Within GGA-PBEsol, the YAuO₂ (10-10) surface in P6₃/mmc (9.2 Å slab) is found to have an ionization energy of 5.4 eV.

the In₂Al₃N₅ (100) surface in C2 (3.6 Å slab) was studied in HSE, where its surface energy equals 2.2 J/m2.

Within r²SCAN+SOC, V_{Mo}⁰ (13-fold site) in Hf₅Mo₅Ge₆ in P321 (periodic cell with 32 atoms) is found to have a density of states within about 0.4 eV of the Fermi level of 0.574 states/eV per atom.

Within r²SCAN, In2AlN2As in Imm2 is found to have a lattice constant a of 3.688 Å, a lattice constant b of 10.59 Å, a lattice constant c of 5.291 Å, a density of 5.779 g/cm³, a mean distance to the nearest neighbour of 2.075 Å and a shortest distance between two atoms of 1.885 Å.

I_{Te} (site 1 of 2) in Sc₄SbTe₃ in C2/m (1/18 substitution) was studied in PET-OMat-S (machine-learned potential), where its substitution energy equals 1.0 eV.

ZrFe₃Ge₂ in P6₃/mmc was studied in r²SCAN, where its density of states within about 0.4 eV of the Fermi level equals 0.649 states/eV per atom, its spin polarisation near the Fermi level equals -12.81 % and its largest spin moment on one atom equals 2.828 μB.

Within LDA, V_{Ca}⁰ in Ca₃Pd₄Al₄ in I-42m (periodic cell with 33 atoms) is found to have a density of states within about 0.4 eV of the Fermi level of 0.479 states/eV per atom.

MnPtCo2Ni4B8 in Cm was studied in r²SCAN, where its density of states within about 0.4 eV of the Fermi level equals 0.394 states/eV per atom.

Within r²SCAN+D3(BJ), the (100) surface of Mo3IrPt2 in P2/m (9.7 Å film) is found to have a density of states within about 0.2 eV of the Fermi level of 0.750 states/eV per atom.

Within HSE, Hf₂GeAs₃ in P-4m2 is found to have a density of states within about 0.4 eV of the Fermi level of 0.246 states/eV per atom.

Within HSE, Sn_{Ga}⁰ in Ca₃PtGa₃Sn₂ in P31m (periodic cell with 27 atoms) is found to have a density of states within about 0.4 eV of the Fermi level of 0.221 states/eV per atom.

the FeIrGa (10-10) surface in P-62m (16.4 Å slab) was studied in optPBE-vdW (remark: doubtful: it includes the strain energy of another functional's geometry), where its surface energy equals 1.8 J/m2.